Simulation summary

hexagonal SnGe (No. 186) was studied in SevenNet-l3i5 (machine-learned potential), where its transverse sound velocity vt of the polycrystalline aggregate equals 1.745 km/s and its θD from the mean sound velocity equals 190.1 K.